Calculated properties

crystal & space group & case & theory & remark & result \\
\hline
α-aluminum(III) oxide & - & N–N defect pair (N_O–N_O), charge -1, spin 1/2, about C1 symmetry, nucleus: Al with 5 O at 1.87 to 1.98 Å and 1 N at 1.88 Å, 1.88 Å from the atom with the most spin & HSE06 & - & ²⁷Al C_Q -6.48 MHz; nuclear quadrupole coupling asymmetry η 0.31; site spin magnetisation (Voronoi-cell integration) 0.005 electrons; s contribution to the site's PAW-sphere spin magnetisation -0.002 electrons; local p-channel spin population (PAW-sphere projection) -0.001 electrons; d-orbital spin population in the atom's PAW sphere 0.002 electrons \\
wurtzite AlN & P63mc & As on Al's site, charge -1, spin 1/2, about Cs symmetry, nucleus: Al with 4 N at 1.87 to 1.88 Å, 3.2 Å from the atom with the most spin, mean of 2 alike & HSE06 & this charge is never the stable one & ²⁷Al C_Q 2.82 MHz; nuclear quadrupole coupling asymmetry η 0.09; site spin magnetisation (Voronoi-cell integration) 0.003 electrons; s contribution to the site's PAW-sphere spin magnetisation 0.001 electrons; d-orbital spin population in the atom's PAW sphere 0.001 electrons \\